Simulation summary

| Crystal | Space group | Case | experimental value | Theory | Result |
|---|---|---|---|---|---|
| orthorhombic TaCrO₄ | Cmmm | W_Ta, 1-in-4 replacement | - | GGA-PBEsol | lattice constant a 6.455 Å; lattice constant b 6.589 Å; lattice constant c 3.005 Å; mean distance from the doped site to its 6 nearest neighbours 1.964 Å; change in volume per atom -0.669 % |
| monoclinic TaS₃ | P2₁/m | - | - | PBE+D3(BJ) | lattice constant a 9.435 Å; lattice constant b 3.331 Å; lattice constant c 14.43 Å |
| hexagonal ZnMgSe₂ | P6₃mc | - | - | GGA-PBE | lattice constant a 4.145 Å; lattice constant c 13.59 Å |
| beta-Si₃N₄ | P6₃/m | - | a = 7.608, c = 2.911 Å (β (hP14)) | r²SCAN | lattice constant a 7.606 Å; lattice constant c 2.906 Å |